Simulation summary

r2SCAN+D3(BJ) run on HfTiVTe6 (space group P3m1), (0001) in-plane biaxial strain of -0.8% finished: unit-cell edge length a = 3.796 Å, lattice constant c = 19.73 Å, density ρ = 7.034 g/cm3, average distance from each atom to its closest neighbor = 2.780 Å, shortest Te–X distance (X in the first shell) = 2.726 Å, maximum first-shell bond length around tellurium = 2.849 Å